Crystal	Space group	Case	Theory	Result
Co₃Rh	Pm3̄m	-	r2SCAN	mean density of states in a window of roughly ±0.4 eV centred on EF 0.801 states/eV per atom; DOS spin polarization near EF -61.48 %; largest local magnetic moment (spin contribution) 2.091 μB
Ga₁₂PdY₄	Im3̄m	neutral vacant Y site, 34-atom cell	PBEsol	mean density of states in a window of roughly ±0.4 eV centred on EF 0.332 states/eV per atom